Computed values

DFT (r2SCAN) run on BaLa₃Cu₄O₁₂ in Im3̄, No. 204 (remark: the crystal is unstable) finished: energy required to liberate one O₂ molecule = -1.44 eV per molecule
DFT (r2SCAN) run on Ba₆La₃Cu₆Ta₃O₂₅ in Cmmm, No. 65 (remark: the crystal is unstable) finished: energy required to liberate one O₂ molecule = 0.97 eV per molecule
r2SCAN+U run on Ti₂₄Ta₂O₅₃ in C2, No. 5 (remark: the crystal is unstable) finished: energy required to liberate one O₂ molecule = 2.64 eV per molecule
r2SCAN+U run on Sn8W8O33 in P1 (remark: the crystal is unstable) finished: energy required to liberate one O₂ molecule = 3.88 eV per molecule